Computed values

r²SCAN run on amorphous In-Ga-O with In:Ga = 2:1, O atom (bonded to 2 In and 1 Ga; 3.71 Å from the defect) at an O vacancy holding one H (charge -1; as H on metal; the missing O was bonded to 3 In and 1 Ga; nearest metals In at 1.9 Å, Ga at 2.1 Å, In at 2.1 Å, In at 2.6 Å and In at 3.3 Å) (remark: not checked against measurements; a learned potential made the glass; the structure isn't a minimum in HSE06; it may ionize in a larger cell; metals trap two of the electrons, and in HSE06 such forms are almost never as stable as charge +1; without the cell's charged background, about 0.2 eV higher per unit of positive charge; with the core hole its sign may differ) finished: O 1s binding energy shift in the initial-state approximation, relative to the O mean in the pristine film = -0.40 eV, initial-state O 1s core-level binding energy shift relative to the same atom in the defect-free structure = 0.19 eV
r²SCAN run on amorphous In-Ga-Zn oxide (In:Ga:Zn = 3:1:1), O atom (bonded to 3 In and 1 Ga; 2.77 Å from the defect) at an O vacancy with one H 3.6 Å away (charge -1; as H on metal; the missing O was bonded to 2 In and 1 Zn; the metals nearest to the vacant site are In at 1.6 Å, In at 2.1 Å, In at 2.2 Å, Zn at 2.6 Å and Zn at 3.1 Å) (remark: not checked against measurements; a learned potential made the glass; it may ionize in a larger cell; metals trap two of the electrons, and in HSE06 such forms are almost never as stable as charge +1; without the cell's charged background, about 0.2 eV higher per unit of positive charge; with the core hole its sign may differ) finished: O 1s binding energy shift in the initial-state approximation, relative to the O mean in the pristine film = -0.16 eV, initial-state O 1s core-level binding energy shift relative to the same atom in the defect-free structure = -0.01 eV
r²SCAN run on amorphous InGaZnO4 (cooled at 3 K/ps), O atom (bonded to 2 In and 1 Zn; 3.92 Å from the defect) at an O vacancy with one H 3.6 Å away (charge -1; as H on metal; the missing O was bonded to 2 In and 1 Zn; the metals nearest to the vacant site are Zn at 1.4 Å, Ga at 1.5 Å, In at 2.4 Å, Zn at 2.9 Å and Zn at 3.5 Å) (remark: not checked against measurements; a learned potential made the glass; metals trap two of the electrons, and in HSE06 such forms are almost never as stable as charge +1; without the cell's charged background, about 0.2 eV higher per unit of positive charge; with the core hole its sign may differ) finished: O 1s binding energy shift in the initial-state approximation, relative to the O mean in the pristine film = -0.65 eV, initial-state O 1s core-level binding energy shift relative to the same atom in the defect-free structure = -0.01 eV
r²SCAN run on amorphous In-Ga oxide (In:Ga = 1:2), O atom (bonded to 2 In and 1 Ga; 2.97 Å from the defect) at an O vacancy with one H 2.7 Å away (charge -1; as H on metal; the missing O was bonded to 1 In and 2 Ga; the metals nearest to the vacant site are Ga at 0.8 Å, In at 2.3 Å, Ga at 2.8 Å, Ga at 3.2 Å and Ga at 3.5 Å) (remark: not checked against measurements; a learned potential made the glass; metals trap two of the electrons, and in HSE06 such forms are almost never as stable as charge +1; without the cell's charged background, about 0.2 eV higher per unit of positive charge; with the core hole its sign may differ) finished: O 1s binding energy shift in the initial-state approximation, relative to the O mean in the pristine film = -0.57 eV, initial-state O 1s core-level binding energy shift relative to the same atom in the defect-free structure = 0.10 eV
r²SCAN run on amorphous Ga-Zn-O with Ga:Zn = 1:5, O atom (of a hydroxyl; neighbours Zn at 2.01 Å (which has 4 O), Zn at 2.03 Å (4 O), Zn at 2.07 Å (4 O); H at 0.968 Å; 0.97 Å from the defect) at interstitial H (charge +1; as a hydroxyl; nearest metals Zn at 2.3 Å, Zn at 2.5 Å, Zn at 2.5 Å, Zn at 2.6 Å and Zn at 2.7 Å) (remark: not checked against measurements; a learned potential made the glass; without the cell's charged background, about 0.2 eV higher per unit of positive charge; with the core hole its sign may differ) finished: O 1s binding energy shift in the initial-state approximation, relative to the O mean in the pristine film = 1.09 eV, initial-state O 1s core-level binding energy shift relative to the same atom in the defect-free structure = 1.35 eV
r²SCAN run on a-In–Ga–Zn–O with cation ratio In:Ga:Zn = 2:3:1, O atom (bonded to 2 Ga; 3.41 Å from the defect) at interstitial H (charge -1; as a hydroxyl; nearest metals Ga at 2.5 Å, In at 2.7 Å, In at 2.8 Å, In at 3.0 Å and Ga at 3.0 Å) (remark: not checked against measurements; a learned potential made the glass; it may ionize in a larger cell; metals trap two of the electrons, and in HSE06 such forms are almost never as stable as charge +1; without the cell's charged background, about 0.2 eV higher per unit of positive charge; with the core hole its sign may differ) finished: O 1s binding energy shift in the initial-state approximation, relative to the O mean in the pristine film = -0.49 eV, initial-state O 1s core-level binding energy shift relative to the same atom in the defect-free structure = 0.14 eV
r²SCAN run on amorphous Ga-Zn-O with Ga:Zn = 2:1, O atom (bonded to 2 Ga and 1 Zn; 3.95 Å from the defect) at interstitial H (charge +1; as a hydroxyl; nearest metals Ga at 2.3 Å, Zn at 2.4 Å, Ga at 2.5 Å, Ga at 2.5 Å and Zn at 2.6 Å) (remark: not checked against measurements; a learned potential made the glass; without the cell's charged background, about 0.2 eV higher per unit of positive charge; with the core hole its sign may differ) finished: O 1s binding energy shift in the initial-state approximation, relative to the O mean in the pristine film = -0.27 eV, initial-state O 1s core-level binding energy shift relative to the same atom in the defect-free structure = 0.17 eV
r²SCAN run on amorphous In-Ga-O with In:Ga = 3:1, O atom (bonded to 2 In and 1 Ga; 3.80 Å from the defect) at interstitial H (charge -1; as a hydroxyl; nearest metals Ga at 2.4 Å, In at 2.4 Å, In at 2.5 Å, In at 2.7 Å and In at 3.5 Å) (remark: not checked against measurements; a learned potential made the glass; metals trap two of the electrons, and in HSE06 such forms are almost never as stable as charge +1; includes a lasting rearrangement of the glass; without the cell's charged background, about 0.2 eV higher per unit of positive charge; with the core hole its sign may differ) finished: O 1s binding energy shift in the initial-state approximation, relative to the O mean in the pristine film = -0.43 eV, initial-state O 1s core-level binding energy shift relative to the same atom in the defect-free structure = -0.07 eV
r²SCAN run on amorphous In-Zn-O with In:Zn = 1:3, O atom (bonded to 4 Zn; 3.40 Å from the defect) at an O vacancy (charge +2; the missing O was bonded to 4 Zn; nearest metals Zn at 1.9 Å, Zn at 2.1 Å, Zn at 2.4 Å, Zn at 2.9 Å and Zn at 2.9 Å) (remark: not checked against measurements; a learned potential made the glass; without the cell's charged background, about 0.2 eV higher per unit of positive charge; with the core hole its sign may differ) finished: O 1s binding energy shift in the initial-state approximation, relative to the O mean in the pristine film = 0.33 eV, initial-state O 1s core-level binding energy shift relative to the same atom in the defect-free structure = 0.11 eV
r²SCAN run on a-In–Ga–Zn–O with cation ratio In:Ga:Zn = 10:1:1, O atom (bonded to 1 In, 1 Ga and 1 Zn; 2.99 Å from the defect) at interstitial H (charge -1; as H on metal; nearest metals In at 1.7 Å, Zn at 2.2 Å, Ga at 3.0 Å, In at 3.1 Å and In at 3.5 Å) (remark: not checked against measurements; a learned potential made the glass; usually not the lowest form at this charge; includes a lasting rearrangement of the glass; without the cell's charged background, about 0.2 eV higher per unit of positive charge; with the core hole its sign may differ) finished: O 1s binding energy shift in the initial-state approximation, relative to the O mean in the pristine film = -0.32 eV, initial-state O 1s core-level binding energy shift relative to the same atom in the defect-free structure = 0.34 eV
r²SCAN run on amorphous In-Zn-O with In:Zn = 5:1, O atom (bonded to 3 In; to 4 In without the defect; 1.87 Å from the defect) at interstitial H (charge +1; as a hydroxyl; nearest metals In at 2.6 Å, In at 2.7 Å, In at 2.7 Å, In at 2.8 Å and In at 2.8 Å) (remark: not checked against measurements; a learned potential made the glass; without the cell's charged background, about 0.2 eV higher per unit of positive charge; with the core hole its sign may differ) finished: O 1s binding energy shift in the initial-state approximation, relative to the O mean in the pristine film = -0.02 eV, initial-state O 1s core-level binding energy shift relative to the same atom in the defect-free structure = -0.04 eV
r²SCAN run on amorphous In-Ga-O with In:Ga = 1:1, O atom (bonded to 3 In and 1 Ga; to 3 In without the defect; 3.73 Å from the defect) at interstitial H (charge +1; as a hydroxyl; nearest metals Ga at 2.4 Å, Ga at 2.4 Å, In at 2.8 Å, In at 2.9 Å and Ga at 3.0 Å) (remark: not checked against measurements; a learned potential made the glass; includes a lasting rearrangement of the glass; without the cell's charged background, about 0.2 eV higher per unit of positive charge; with the core hole its sign may differ) finished: O 1s binding energy shift in the initial-state approximation, relative to the O mean in the pristine film = 0.24 eV, initial-state O 1s core-level binding energy shift relative to the same atom in the defect-free structure = 1.14 eV
r²SCAN run on a-In–Ga–Zn–O with cation ratio In:Ga:Zn = 1:3:6, O atom (bonded to 1 In, 1 Ga and 2 Zn; 3.19 Å from the defect) at an O vacancy (charge +2; the missing O was bonded to 3 In and 1 Zn; nearest metals Zn at 2.4 Å, In at 2.4 Å, In at 2.5 Å, In at 2.7 Å and In at 2.9 Å) (remark: not checked against measurements; a learned potential made the glass; includes a lasting rearrangement of the glass; without the cell's charged background, about 0.2 eV higher per unit of positive charge; with the core hole its sign may differ) finished: O 1s binding energy shift in the initial-state approximation, relative to the O mean in the pristine film = 0.00 eV, initial-state O 1s core-level binding energy shift relative to the same atom in the defect-free structure = -0.04 eV
r²SCAN run on a-In–Ga–Zn–O with cation ratio In:Ga:Zn = 4:1:1, O atom (bonded to 1 In, 1 Ga and 1 Zn; 3.75 Å from the defect) at an O vacancy (charge +2; the missing O was bonded to 2 In, 1 Ga and 1 Zn; nearest metals Zn at 2.2 Å, Ga at 2.3 Å, In at 2.5 Å, In at 2.5 Å and Ga at 3.2 Å) (remark: not checked against measurements; a learned potential made the glass; includes a lasting rearrangement of the glass; without the cell's charged background, about 0.2 eV higher per unit of positive charge; with the core hole its sign may differ) finished: O 1s binding energy shift in the initial-state approximation, relative to the O mean in the pristine film = -0.27 eV, initial-state O 1s core-level binding energy shift relative to the same atom in the defect-free structure = -0.08 eV
r²SCAN run on amorphous In-Ga-Zn oxide (In:Ga:Zn = 1:2:1), O atom (bonded to 2 Ga and 1 Zn; 3.51 Å from the defect) at interstitial H (charge -1; as H on metal; nearest metals In at 1.7 Å, Ga at 1.8 Å, Ga at 2.5 Å, Zn at 3.1 Å and Ga at 3.4 Å) (remark: not checked against measurements; a learned potential made the glass; usually not the lowest form at this charge; includes a lasting rearrangement of the glass; without the cell's charged background, about 0.2 eV higher per unit of positive charge; with the core hole its sign may differ) finished: O 1s binding energy shift in the initial-state approximation, relative to the O mean in the pristine film = 0.28 eV, initial-state O 1s core-level binding energy shift relative to the same atom in the defect-free structure = -0.46 eV
r²SCAN run on amorphous In-Zn oxide (In:Zn = 1:1), O atom (of a hydroxyl; neighbours In at 2.19 Å (which has 6 O), In at 2.22 Å (6 O); H at 0.974 Å; 0.97 Å from the defect) at interstitial H (charge -1; as a hydroxyl; nearest metals Zn at 2.6 Å, Zn at 2.6 Å, In at 2.7 Å, In at 2.7 Å and Zn at 3.0 Å) (remark: not checked against measurements; a learned potential made the glass; it may ionize in a larger cell; metals trap two of the electrons, and in HSE06 such forms are almost never as stable as charge +1; includes a lasting rearrangement of the glass; without the cell's charged background, about 0.2 eV higher per unit of positive charge; with the core hole its sign may differ) finished: O 1s binding energy shift in the initial-state approximation, relative to the O mean in the pristine film = 0.19 eV, initial-state O 1s core-level binding energy shift relative to the same atom in the defect-free structure = 0.25 eV
r²SCAN run on amorphous Ga2O3, O atom (bonded to 3 Ga; 3.75 Å from the defect) at an O vacancy (charge 0; the missing O was bonded to 3 Ga; nearest metals Ga at 1.4 Å, Ga at 1.5 Å, Ga at 2.3 Å, Ga at 3.3 Å and Ga at 3.3 Å) (remark: not checked against measurements; a learned potential made the glass; with the core hole its sign may differ) finished: O 1s binding energy shift in the initial-state approximation, relative to the O mean in the pristine film = 0.16 eV, initial-state O 1s core-level binding energy shift relative to the same atom in the defect-free structure = 0.12 eV
r²SCAN run on a-In–Ga–Zn–O with cation ratio In:Ga:Zn = 2:1:2, O atom (bonded to 3 In; 2.81 Å from the defect) at an O vacancy (charge 0; the missing O was bonded to 1 In, 1 Ga and 1 Zn; nearest metals Ga at 1.6 Å, In at 1.6 Å, Zn at 2.0 Å, In at 3.3 Å and Zn at 3.4 Å) (remark: not checked against measurements; a learned potential made the glass; with the core hole its sign may differ) finished: O 1s binding energy shift in the initial-state approximation, relative to the O mean in the pristine film = -0.21 eV, initial-state O 1s core-level binding energy shift relative to the same atom in the defect-free structure = 0.12 eV
r²SCAN run on amorphous In-Zn-O with In:Zn = 2:1, O atom (bonded to 3 In and 1 Zn; 3.08 Å from the defect) at an O vacancy holding two H (charge +2; as one H on metal and a hydroxyl; the missing O was bonded to 1 In and 2 Zn; nearest metals Zn at 1.7 Å, In at 2.1 Å, Zn at 2.5 Å, In at 3.4 Å and In at 3.5 Å) (remark: not checked against measurements; a learned potential made the glass; without the cell's charged background, about 0.2 eV higher per unit of positive charge; with the core hole its sign may differ) finished: O 1s binding energy shift in the initial-state approximation, relative to the O mean in the pristine film = 0.36 eV, initial-state O 1s core-level binding energy shift relative to the same atom in the defect-free structure = 0.13 eV
r²SCAN run on a-In–Ga–Zn–O with cation ratio In:Ga:Zn = 1:4:1, O atom (bonded to 2 Ga and 1 Zn; 3.67 Å from the defect) at interstitial H (charge -1; as a hydroxyl; nearest metals Ga at 2.5 Å, Zn at 2.5 Å, Ga at 2.5 Å, Ga at 2.5 Å and Ga at 2.7 Å) (remark: not checked against measurements; a learned potential made the glass; metals trap two of the electrons, and in HSE06 such forms are almost never as stable as charge +1; includes a lasting rearrangement of the glass; without the cell's charged background, about 0.2 eV higher per unit of positive charge; with the core hole its sign may differ) finished: O 1s binding energy shift in the initial-state approximation, relative to the O mean in the pristine film = -0.38 eV, initial-state O 1s core-level binding energy shift relative to the same atom in the defect-free structure = 0.14 eV
r²SCAN run on a-In–Ga–Zn–O with cation ratio In:Ga:Zn = 3:2:1, O vacancy holding two H (charge +2) (remark: not checked against measurements; a learned potential made the glass; without the cell's charged background, about 0.2 eV higher per unit of positive charge; with the core hole its sign may differ) finished: initial-state O 1s core-electron binding energy shift (ΔCEBE) from the same atoms in the defect-free host, averaged over non-hydroxyl O within 4 Å of the defect, mean of 8 sites sampled = 0.20 eV, minimum over 8 defect sites of the mean initial-state O 1s core-level binding-energy shift of non-hydroxyl O atoms within 4 Å of the defect, relative to the same atoms without the defect = 0.04 eV, initial-state chemical shift of the O 1s binding energy (average for O up to 4 Å from the defect, OH groups excluded, relative to their own defect-free values, upper end of the range over 8 sites) = 0.26 eV
r²SCAN run on amorphous In-Ga-Zn oxide (In:Ga:Zn = 1:1:2), O atom (bonded to 1 Ga and 2 Zn; 2.82 Å from the defect) at an O vacancy holding one H (charge -1; as H on metal; the missing O was bonded to 1 Ga and 2 Zn; nearest metals Zn at 1.6 Å, Ga at 1.7 Å, Zn at 2.1 Å, Zn at 3.2 Å and Ga at 3.3 Å) (remark: not checked against measurements; a learned potential made the glass; it may ionize in a larger cell; metals trap two of the electrons, and in HSE06 such forms are almost never as stable as charge +1; without the cell's charged background, about 0.2 eV higher per unit of positive charge; with the core hole its sign may differ) finished: O 1s binding energy shift in the initial-state approximation, relative to the O mean in the pristine film = -0.32 eV, initial-state O 1s core-level binding energy shift relative to the same atom in the defect-free structure = 0.02 eV
r²SCAN run on amorphous In-Ga-Zn oxide (In:Ga:Zn = 2:1:3), O atom (bonded to 1 In and 2 Zn; 3.63 Å from the defect) at an O vacancy holding one H (charge +1; as H on metal; the missing O was bonded to 4 In; nearest metals In at 2.1 Å, In at 2.2 Å, In at 2.4 Å, In at 2.7 Å and Zn at 3.0 Å) (remark: not checked against measurements; a learned potential made the glass; without the cell's charged background, about 0.2 eV higher per unit of positive charge; with the core hole its sign may differ) finished: O 1s binding energy shift in the initial-state approximation, relative to the O mean in the pristine film = 0.17 eV, initial-state O 1s core-level binding energy shift relative to the same atom in the defect-free structure = 0.25 eV
r²SCAN run on amorphous Ga-Zn oxide (Ga:Zn = 5:1), O atom (bonded to 2 Ga and 1 Zn; 3.67 Å from the defect) at interstitial H (charge +1; as a hydroxyl; nearest metals Ga at 2.4 Å, Ga at 2.4 Å, Ga at 2.5 Å, Ga at 2.9 Å and Zn at 3.1 Å) (remark: not checked against measurements; a learned potential made the glass; without the cell's charged background, about 0.2 eV higher per unit of positive charge; with the core hole its sign may differ) finished: O 1s binding energy shift in the initial-state approximation, relative to the O mean in the pristine film = 0.14 eV, initial-state O 1s core-level binding energy shift relative to the same atom in the defect-free structure = 0.20 eV